Within r2SCAN meta-GGA, the titanium silicide Ti2Si3 in P63/mmc is found to have a density of 3.609 g/cm³, a mean distance to the nearest neighbour of 2.491 Å, a lattice constant a of 3.594 Å, a lattice constant c of 14.81 Å and a mean distance from the Ti site to its 8 nearest neighbours of 2.674 Å.
Within r2SCAN meta-GGA, CaPdZnGe in R3m is found to have a density of 5.727 g/cm³, a mean distance to the nearest neighbour of 2.648 Å, a lattice constant a of 4.336 Å, a lattice constant c of 15.20 Å and a mean distance from the Zn site to its 3 nearest neighbours of 2.505 Å.
Within r2SCAN meta-GGA, Al5As5Ga2P2 in R3m is found to have a density of 3.810 g/cm³, a mean distance to the nearest neighbour of 2.417 Å, a lattice constant a of 3.970 Å, a lattice constant c of 68.10 Å and a mean distance from the P site to its 4 nearest neighbours of 2.400 Å.
Within HSE06 hybrid DFT, the magnesium cadmium telluride MgCd2Te3 in Pm is found to have a density of 5.023 g/cm³, a mean distance to the nearest neighbour of 2.817 Å, a lattice constant a of 7.991 Å, a lattice constant b of 4.621 Å, a lattice constant c of 11.63 Å and a β of the conventional cell of 103.3 °.
Within DFT (PBEsol), the hafnium ruthenium vanadium nitride HfRuVN3 in Imm2 is found to have a density of 9.791 g/cm³, a mean distance to the nearest neighbour of 2.041 Å, a lattice constant a of 3.120 Å, a lattice constant b of 3.999 Å, a lattice constant c of 10.13 Å and a mean distance from the Ru site to its 6 nearest neighbours of 2.273 Å.
Within r2SCAN+D3(BJ), NbOCl2Br in C2/m is found to have a density of 3.585 g/cm³, a mean distance to the nearest neighbour of 2.219 Å, a lattice constant a of 13.09 Å, a lattice constant b of 3.799 Å, a lattice constant c of 11.30 Å and a β of the conventional cell of 121.1 °.
Within HSE06 hybrid DFT, Ag2F6Te in P-31m is found to have a density of 4.981 g/cm³, a mean distance to the nearest neighbour of 2.168 Å, a lattice constant a of 5.837 Å, a lattice constant c of 5.168 Å and a mean distance from the Ag site to its 6 nearest neighbours of 2.502 Å.
Within r2SCAN meta-GGA, HfTaSi in Ima2 is found to have a density of 12.52 g/cm³, a mean distance to the nearest neighbour of 2.651 Å, a lattice constant a of 5.128 Å, a lattice constant b of 6.337 Å, a lattice constant c of 6.324 Å and a shortest distance from Ta to another atom of 2.686 Å.
Within DFT (PBEsol), the tantalum phosphide Ta3P5 in Cmcm is found to have a density of 8.458 g/cm³, a mean distance to the nearest neighbour of 2.371 Å, a lattice constant a of 4.890 Å, a lattice constant b of 10.58 Å, a lattice constant c of 10.59 Å and a mean distance from the P site to its first shell of neighbours of 2.455 Å.
PdPt2Al3 intermetallic in P4/mmm was studied in r2SCAN meta-GGA, where its density equals 11.14 g/cm³, its mean distance to the nearest neighbour equals 2.649 Å, its lattice constant a equals 3.077 Å, its lattice constant c equals 9.092 Å and its mean distance from the Pt site to its 8 nearest neighbours equals 2.651 Å.
Within r2SCAN meta-GGA, AgBGeO4 in I-4 is found to have a density of 5.202 g/cm³, a mean distance to the nearest neighbour of 1.647 Å, a lattice constant a of 4.789 Å, a lattice constant c of 7.107 Å and a mean distance from the B site to its 4 nearest neighbours of 1.479 Å.
TiMo2Cr in P4/mmm was studied in r2SCAN meta-GGA, where its density equals 8.302 g/cm³, its mean distance to the nearest neighbour equals 2.640 Å, its lattice constant a equals 3.056 Å, its lattice constant c equals 6.249 Å and its mean distance from the Mo site to its 13 nearest neighbours equals 2.808 Å.